- monoclinic VCr₄Mo₂ in C2/m, #12: RPA@r²SCAN (remark: doubtful: it includes the strain energy of another functional's geometry) formation energy referenced to the R3̄m phases of VMo₆ and VCr₆ 36.31 meV per atom